First-principles data

thorium lead carbide Th₃PbC₂ in P6₃/mmc, no. 194 by derived from the RPA on the volume (on r2SCAN's orbitals) -> mass of Th per volume by the RPA 8.25 g/cm³
ThB₂C₂ in P4/mbm, no. 127 by derived from the RPA on the volume (on r2SCAN's orbitals) -> mass of Th per volume by the RPA 6.99 g/cm³
intermetallic Th₃Pt₅ in P6̄2m, no. 189 by derived from the RPA on the volume (on r2SCAN's orbitals) -> mass of Th per volume by the RPA 6.60 g/cm³
FeB-type ThSi by derived from the RPA on the volume (on r2SCAN's orbitals) -> mass of Th per volume by the RPA 7.96 g/cm³